Computed values

[DFT-PBEsol] NaFeO2 (P41212), started as P212121 (remark: not the ground state; doubtful): calculated band gap = 0.18 eV
[DFT-PBEsol] Li3TaNb2O9 (Cmmm): calculated band gap = 1.79 eV
[WC] CeNiSn (P6₃/mmc, hexagonal), at 0.5 GPa (remark: doubtful: the gap is so narrow that the bands may be crossed or inverted): calculated band gap = 0.06 eV
[HSEsol] CuPt-type InGaAs₂: calculated band gap = 0.42 eV; vs experiment: Ga0.5In0.5As (alloy, F-43m): band gap = 0.72 eV (polycrystal, 300 K, direct, n = 5e16 to 2.5e18 cm-3, photoconductivity)
[PBEsol+D3(BJ)] Sn₂S₃Se (Cm, monoclinic), -1.5% biaxial strain in the (100) plane: calculated band gap = 0.86 eV
[LAK] PbGe₉ (Imm2, orthorhombic): calculated band gap = 0.00 eV
[PBEsol+D4] Au2PCl (R3m): calculated band gap = 0.00 eV
[GW (G₀W₀@PBE)] HfSnS₂Se₂ (P3m1, trigonal), at 1 GPa: calculated band gap = 1.27 eV
[PW91] Ti2V (P-6m2): calculated band gap = 0.00 eV
[DFT-PBE] cubic BaTiO₃: calculated band gap = 1.83 eV; vs experiment: band gap = 3.41 eV (thermal gap from high-temperature equilibrium conductivity (above 600 C), conductivity minimum vs PO2)
[DFT-PBEsol] Au₇Ag (Pmmm, orthorhombic), +1.5% uniaxial strain along [001], other dimensions held: calculated band gap = 0.00 eV
[optB88-vdW] ilmenite NaBiO₃ (R3̄, rhombohedral): calculated band gap = 0.79 eV; vs experiment: band gap = 2.6 eV
[DFT (r2SCAN)] GeSi₇ (R3m, rhombohedral), on the lattice of SnSi7: calculated band gap = 0.82 eV
[HSE06@PBE] Mg₂SSe (P3m1, trigonal): calculated band gap = 3.67 eV
[HSEsol] MoSe₂, isolated sheet: calculated band gap = 1.94 eV
[DFT (r2SCAN)] PbSTe, sheet: calculated band gap = 0.00 eV
[GW (G₀W₀@PBE)] SnSiC₂ (P6₃mc, hexagonal), -1.6% biaxial strain in the (0001) plane: calculated band gap = 1.56 eV
[PBE+D3] CdMgGa₄O₈ (F4̄3m, cubic): calculated band gap = 2.36 eV
[DFT-PBEsol] Si₂GeSn (Cm, monoclinic), -1% biaxial strain in the (001) plane: calculated band gap = 0.00 eV
[DFT-PBEsol] Si₇C₄Ge₃ (Imm2, orthorhombic), +1.5% biaxial strain in the (001) plane: calculated band gap = 0.00 eV
[RPBE] B2 PdMn (Pm-3m): calculated band gap = 0.00 eV; vs experiment: PdMn (P4/mmm): band gap = 0 eV (metallic, no gap)
[TASK] ZrOSe (F4̄3m, cubic): calculated band gap = 1.70 eV
[RPBE] YIrC₂ (Amm2, orthorhombic), on the lattice of YCoC2: calculated band gap = 0.00 eV
[DFT-PBE] Pb₅S₃Se₂ (R3̄m, rhombohedral), +4.5% biaxial strain in the (0001) plane, other dimensions held: calculated band gap = 0.36 eV